Simulation summary

The (001) facet of diamond cubic elemental silicon in No. 227 (21.8 Å thick hydrogen-passivated film) was studied in HSE06@PBE, where its electron affinity equals 3.72 eV.

O substituting for H (2-fold site) in K2MgH4 in I4/mmm (under +3.6% of biaxial strain in the (001) plane, 2.78% O) was studied in DFT-LDA (remark: doubtful: the moment doesn't fit the electron count, so bands are partly filled on this k-mesh), where its net spin moment of the cell equals 0.654 μB and its largest spin moment on one atom equals 0.082 μB.